First-principles data

formula & space group & system & theory & remark & result \\
\hline
Pt at the Cu(111)/TiN(111) coincidence interface with Ti-terminated TiN & - & most energetically favourable site, 1 impurity atom per 0.66 nm², cell matching 4:3, misorientation 30°, strain on TiN -2.4%/-2.4% & r2SCAN & an idealized interface, with no sites tried inside the TiN & solute-to-nearest-Ti distance for the Pt solute 2.45 angstrom; solute-to-nearest-Cu distance for the Pt solute 2.48 angstrom; Hirshfeld spin moment of the Pt solute 0.00 Bohr magnetons; Voronoi volume of the Pt solute 13.1 Å3 \\
diamond-cubic germanium & #227 & fluorine interstitial defect next to a substitutional aluminum atom, at the measured lattice, charge 0, C1 but nearly Cs symmetry, local vibrational mode: the 4th highest of 4 & r2SCAN & the cell may be too small & mode kinetic energy fraction on the defect Al 0.50; mode kinetic energy fraction on the defect F 0.23; fraction of the mode's kinetic energy on a Ge atom 1.91 Å from the defect's F atom 0.18; fraction of the mode's kinetic energy on a Ge atom 2.41 Å from the defect's Al atom 0.07; angular deviation from ⟨111⟩ of the motion of the aluminum atom in the defect 16 degrees \\
rutile tin dioxide & #136 & chromium on the tin site, charge +1, spin 1/2, about D2h symmetry, nucleus: Sn with 6 O at 2.05 to 2.15 Å, 3.69 Å from the atom with the most spin, mean of 4 alike & DD-PBE0 on HSE06 geometries & the ground state is unsure & net spin within the atom's Voronoi cell 0.001 electrons \\
unmodified TiN (100) surface & - & ordered monolayer of the carboxylic acid C8H8O2 (R-COOH → RCOO* + ½ H2, R = benzyl), 2-molecule cell, 3.2 molecules/nm² & rev-vdW-DF2 & this kind of calculation missed its lab check; such changes were mostly too negative & work function shift ΔΦ on coating 0.26 eV \\
(001) facet of SnF4 & - & reaction Sn(SCH3)* + F* + CH3SH(g) → Sn(SCH3)2* + HF(g) at a top Sn atom (originally bonded to 6 F), 1.65 nm² surface cell & HSE06-D3(BJ)//r2SCAN+rVV10 & not checked against measurements; a state may be metastable & reaction energy ΔE for taking up the ligand 0.12 eV \\
amorphous Ga-Zn-O with Ga:Zn = 2:1 & - & Ga atom (with a share of the trapped electrons; neighbours O at 1.86, 1.99 and 2.04 Å; nearest metal Zn at 2.56 Å; 3.43 Å from the defect) at interstitial H (charge -1; as a hydroxyl; nearest metals Ga at 2.4 Å, Ga at 2.4 Å, Ga at 2.7 Å, Zn at 2.8 Å and Ga at 3.1 Å) & r2SCAN & a learned potential made the glass; metals trap two of the electrons; includes a lasting rearrangement of the glass & Δn_s in the atomic sphere relative to the same atom without the defect 0.16 \\
reaction Si3H8* → SiH3SiHSiH3* + H* on Si-terminated MnP-type RhSi(011) (axes b < a < c) precovered with 4.4 PF3 per nm² & - & surface cell area 1.58 nm² & harmonic transition-state theory on optB88-vdW//rev-vdW-DF2 & the same calculation in rev-vdW-DF2 missed its lab check on clean surfaces' barriers & common logarithm of the reaction probability per surface collision from the gas phase at 300 °C, layer blocking not included -7.0 \\
wurtzite zinc oxide & - & sulfur on the oxygen site next to silver on the zinc site, charge 0, spin 1/2, about C3v symmetry, nucleus: O with 4 Zn at 2.01 to 2.02 Å, 2.67 Å from the atom with the most spin & HSE06 & - & ¹⁷O principal hyperfine coupling constant (smallest in magnitude) -17.2 MHz; intermediate-magnitude principal value of the ¹⁷O hyperfine tensor -17.2 MHz; ¹⁷O A-tensor eigenvalue of largest magnitude -31.8 MHz; core contribution to the ¹⁷O Fermi contact term 3.76 MHz \\
Ti2AlN & P63/mmc & MAX-phase structure, in shear on (0001) along [1-100], other stresses relaxed & PBEsol & the same calculation in r2SCAN missed its lab check & ideal shear strength (ISS) taken as the first peak in true stress 12.0 GPa \\
α-cristobalite SiO2(101) with 4.9 single silanols per nm² & - & loss peak (mostly the antisymmetric deformation of CH3 bonded to Si) in the infrared difference spectrum (after less before, reacting groups only, field normal to the surface, 20 cm-1 line width) of the step O-SiMe3* + MoO2Cl2 → O-MoO2Cl* + SiMe3Cl (earlier: SiMe3(NMe2) binds at O-H and loses NMe2 as HNMe2), 1.6 nm² cell & r2SCAN+rVV10 & not checked against measurements; the product may have lower forms & integrated IR intensity of a single line as high as the loss peak, per cell 7.2 km/mol \\
the reaction Ir(EtCp)(chd)* → Ir(EtCp)* + chd* on Ir(111) precovered with 5.6 CO per nm² & - & 1.61 nm² cell, chd: 1,3-cyclohexadiene & optB88-vdW//rev-vdW-DF2 & the same calculation in rev-vdW-DF2 missed its lab check on clean surfaces' barriers; the barrier may be too high, as the path starts above the reactants' lowest state; any barrier to entering the layer is left out; DFT didn't follow the whole path & energy of the activated complex relative to the reactant in the gas phase -0.07 eV \\
amorphous In-Ga-Zn oxide (In:Ga:Zn = 10:1:1) & - & O atom (neighbours Ga at 1.88 Å (which has 4 O), In at 2.10 Å (6 O), In at 2.25 Å (5 O), Zn at 2.44 Å (5 O); 3.33 Å from the defect) at an O vacancy (charge +2; the missing O was bonded to 3 In and 1 Ga; nearest metals Ga at 2.0 Å, In at 2.3 Å, In at 2.4 Å, In at 2.9 Å and In at 3.5 Å) & HSE06 on r2SCAN geometries & such values missed their lab check; a learned potential made the glass; includes a lasting rearrangement of the glass & nuclear quadrupole coupling constant C_Q of ¹⁷O 4.47 MHz; quadrupole asymmetry parameter η 0.41 \\
monoclinic hafnium oxide & #14 & copper interstitial defect next to strontium on the hafnium site, charge +1, atom: Sr with 7 O at 2.27 to 2.49 Å, part of the defect & r2SCAN & - & ground-state Bader charge of Sr 1.59 e \\
Br elimination from adsorbed SiHBr3 to adsorbed SiHBr2 on Si-terminated ZrSi2(021) (lattice axes c < a < b) & - & - & RPBE//rev-vdW-DF2 & not checked against measurements & energy of reaction with all species adsorbed separately -1.39 eV \\
amorphous Ga-Zn-O with Ga:Zn = 5:1 & - & Ga atom (bonded to 4 O; to 6 O without the defect; 2.53 Å from the defect) at interstitial H (charge -1; as a hydroxyl; nearest metals Ga at 2.5 Å, Ga at 2.5 Å, Ga at 2.5 Å, Zn at 2.6 Å and Ga at 3.2 Å) & r2SCAN & not checked against measurements; a learned potential made the glass; metals trap two of the electrons; without the cell's charged background, about 0.2 eV higher per unit of positive charge; with the core hole its sign may differ & initial-state chemical shift of the Ga 1s binding energy from its mean in the defect-free film 0.45 eV; initial-state contribution to the Ga 1s binding energy shift, referenced to the same atom with no defect present 0.18 eV \\
Mo(110), with half a layer of O in threefold hollows (2×1) & - & C atom (in C11H19O2; bonded to H and 2 C) of reacted 2,2,6,6-tetramethyl-3,5-heptanedione (enol) (split into C11H19O2 (on Mo) and H (on O)), coverage 0.55 per nm² & RPBE ΔSCF on r2SCAN+rVV10 geometries & not checked against measurements; other products may be lower & core-level C 1s binding-energy shift (relative to C bonded to H and 2 C in gaseous Hthd, after adding the adsorbate-free surface's work function) -0.75 eV \\